Calculated properties

With DFT-HSE06, we obtain for argon in an interstitial position (Ar_i) in YAG (Y3Al5O12) in Ia-3d (remark: this charge state isn't settled) a closest argon–oxygen distance, charge state 0 of 2.34 Å. Calculations on argon in an interstitial position (Ar_i) in tausonite (SrTiO3) with DD-RSH-CAM yield a closest argon–oxygen distance, charge state +2 of 2.40 Å.